Simulation summary

monoclinic Pb2MgZn7Sn2O8 [Cm]; DFT-r2SCAN; net spin moment 0.00 μB/atom
tetragonal CsPrBr4 (100) [P4/nbm], against: GaAs; HSE06, as a correction to r2SCAN+rVV10 (remark: about 1.3 eV less on a face of like energy; 4f levels left out); IP (HSE06) 7.93 eV; HSE06 electron affinity 4.18 eV
trigonal Mn2GeO6 (10-12) [P-31m]; DFT-r2SCAN; surface energy 1.50 J/m²
orthorhombic TaMoN2 [Pnma]; DFT-r2SCAN; density 12.12 g/cm³; cohesive energy 6.70 eV per atom; N(EF) 0.185 per eV per atom